{"compound": "[Ba(C₂H₄NO₂)(H₂O)₈]⁺ in aqueous solution", "system": "capped square antiprismatic, singlet, ligand bound by 1 carboxyl O; ligand, in any protonation state: glycinate", "method": "B3LYP-D4/C-PCM with no outer waters", "Ba–O(carboxyl) bond length [Å]": 2.796, "shortest Ba–OH2 bond length [Å]": 2.819, "max. barium–water bond length r(Ba–Ow) [Å]": 2.929}